DFT results

Calculations on Hg on Si's site in α-quartz SiO2 (P3221) (in its lowest form at each charge) with r²SCAN (remark: a doubtful state; depends on the cell's size; not checked against measurements) yield a pressure coefficient of ε(0/-1) − E_V of -107 meV/GPa and a pressure coefficient of the depth of the (0/-1) charge transition level below the conduction band edge of 200 meV/GPa.